Calculated properties

monoclinic (P21/c) Hf0.5Zr0.5O2 with Zn on 6.25% of the cation sites and W on 6.25% of the cation sites (stress-free, one quasi-random Hf14Zr14Zn2W2O64 cell) was studied in HSE06 (remark: not checked against measurements), where its shortest pseudocubic lattice parameter equals 5.125 Å, its intermediate pseudocubic lattice parameter equals 5.164 Å and its pseudocubic long-axis length equals 5.303 Å.